InCdScO₄ (space group R3m, no. 160) | DFT-LDA | conduction-band effective mass 0.22 m0
BiSbSeTe₂ (space group Pm, no. 6), 2D sheet, 1 layer | r2SCAN meta-GGA | conduction-band effective mass 0.13 m0
K2Na3Cl5 (space group I4/mmm) | PBE+D3 | conduction-band effective mass 0.43 m0
alpha-quartz SiO₂ | BLYP | conduction-band effective mass 0.51 m0 [experiment: SiO2 (amorphous): electron mass 0.5 m_e (film, tunnelling effective mass, thermally grown thin oxide, Fowler-Nordheim tunnelling)]
SnZr₂Sr₃O₉ (space group Cmmm, no. 65) | DFT (PBEsol) | conduction-band effective mass 0.47 m0
SnRbCsCl₆ (space group F4̄3m, no. 216) | r2SCAN meta-GGA | conduction-band effective mass 0.57 m0
ordered Hf₀.₂₅Zr₀.₅Ti₀.₂₅O₂ (space group C222, no. 21) | DFT (PBEsol) | conduction-band effective mass 0.83 m0
ordered Mg₀.₅Zn₀.₅Br₀.₇₅Cl₁.₂₅ (space group P1, no. 1) | PBE+D3(BJ) | conduction-band effective mass 0.42 m0
Sr4ZrSn3O12 (space group P4/m) | DFT (PBEsol) | conduction-band effective mass 0.39 m0
ordered Hg₀.₂₅Mg₀.₆₂₅Zn₀.₁₂₅S₀.₅Se₀.₅ (space group P1, no. 1) | DFT (PBE) | conduction-band effective mass 0.17 m0
ordered Sn₀.₅Ge₀.₅S₂ (space group P2/m, no. 10) | PBE+D3(BJ) (remark: doubtful) | conduction-band effective mass 0.51 m0
ordered In₀.₄Ga₀.₄Al₀.₂P₀.₄As₀.₆ (space group Cm, no. 8) | DFT-LDA | conduction-band effective mass 0.05 m0